First-principles data

Compound	Symmetry	Method	Remark	Energy of mixing from ScBi2S4Cl and ScBi2Se4Cl in the C2/m structure [meV/atom]
ScBi2Se2S2Cl	Cm	HSE06	doubtful: it includes the strain energy of another functional's geometry	4.187